{"formula": "Sr3Al4O9", "sg": "P-1", "case": "(001) face, Al termination above 3 O", "xc": "r2SCAN meta-GGA", "specific surface energy [J m⁻²]": 1.15}